DFT results

Compound, System, Functional, Remark, Nearest-neighbor H-In distance (charge state +2) [Å], "H off-site displacement, q = +2 [Å]", Nearest-neighbor H-In distance (charge state 0) [Å], "H off-site displacement, q = 0 [Å]"
zinc-blende indium arsenide, H at the As position (H_As), DD-RSH-CAM, this charge state isn't settled, 2.06, 0.96, 1.79, 1.05